Ca5Cd3 (space group P4/mmm) by r2SCAN -> hyperbolic window width 0.00 eV, mean imaginary part of the interband dielectric function from 800 to 2500 nm 22
Rh3Pt5 (space group P4/mmm) by r2SCAN -> plasma energy 6.39 eV, rms electron group velocity at E_F 4.36 ×10⁵ m/s, ρ·λ 5.97 ×10⁻¹⁶ Ω m², smallest intraband plasma frequency 5.27 eV, maximum plasma frequency 6.88 eV, ρλ product along the best axis 4.98 ×10⁻¹⁶ Ω m²
ZnInGa2 (space group P4/mmm) by r2SCAN -> volume-specific absorption cross-section σ_abs/V of a small sphere in H₂O (400–700 nm) 2.4 μm²/μm³, volume-specific absorption cross-section σ_abs/V of a small sphere in H₂O (700–1350 nm) 0.78 μm²/μm³
AuInP2 (space group C2/m) by r2SCAN -> formation energy -0.18 eV/atom
FePt3Cu (space group C2/c) by r2SCAN -> 3d orbital population per Fe atom (occupied states) 6.4, DOS-weighted average of E − E_F over occupied Fe 3d states -3.82 eV, 5d orbital population per Pt atom (occupied states) 9.1, DOS-weighted average of E − E_F over occupied Pt 5d states -3.47 eV, 3d orbital population per Cu atom (occupied states) 9.7, DOS-weighted average of E − E_F over occupied Cu 3d states -2.59 eV
La2Ir3Ge5 (space group Ibam) by r2SCAN (remark: metallic, and in good metals electrons carry most of the heat) -> Pugh's ratio B/G 2.16, v_l 4.62 km s⁻¹, transverse sound velocity 2.47 km s⁻¹, mean acoustic wave velocity 2.76 km s⁻¹, Debye temperature θ_D 308 K, minimum lattice thermal conductivity 0.75 W/m·K
NaCeAgSe3 (space group P21/m) by r2SCAN+rVV10 -> nearest-neighbour Ag–Se distance 2.61 Å, nearest-neighbour Ce–Se distance 2.84 Å, nearest-neighbour Na–Se distance 3.10 Å
SrMgPd (space group Pnma) by r2SCAN -> elastic shear modulus 20.7 GPa, E 53.8 GPa, Poisson's ratio σ 0.30, calculated density 4.84 g/cm3, bulk modulus (K) 44.4 GPa, universal elastic anisotropy index 0.68
Fe2NiPt3 (space group Cmmm) by r2SCAN -> elastic shear modulus 85.4 GPa, E 227 GPa, Poisson's ratio σ 0.33, calculated density 15.3 g/cm3, bulk modulus (K) 222 GPa, universal elastic anisotropy index 0.70
K2Mn3F8 (space group C2/m) by r2SCAN+U -> hole effective mass along the c axis 3.3 m_e, b-axis hole effective mass 12 m_e
Cs2NaCoH6 (space group P-3m1) by r2SCAN -> energy above the convex hull 0.0 meV/atom, crystal binding energy relative to isolated atoms 2.42 eV/atom, calculated density 3.27 g/cm3
Eu2Te4O11 (space group C2/c) by r2SCAN -> nearest-neighbour Te–O distance 1.84 Å, nearest-neighbour Eu–O distance 2.33 Å
CuAuZn5 (space group Imma) by r2SCAN -> Fermi-level density of states 0.21 per eV per atom
MgAuAl2 (space group Cmcm) by r2SCAN -> spectral reflectance R(λ) at 450 nm 63 %, spectral reflectance R(λ) at 550 nm 61 %, spectral reflectance R(λ) at 633 nm 59 %, spectral reflectance R(λ) at 650 nm 58 %
SrBi (space group P63/mmc) by r2SCAN+rVV10 -> L* 69, CIELAB red-green coordinate a* -4, b* coordinate in CIELAB colour space -5, CIELAB chroma C* 6
Sc3Ni4Ge2Si2 (space group Immm) by r2SCAN -> spectral reflectance R(λ) at 450 nm 48 %, spectral reflectance R(λ) at 550 nm 51 %, spectral reflectance R(λ) at 633 nm 52 %, spectral reflectance R(λ) at 650 nm 52 %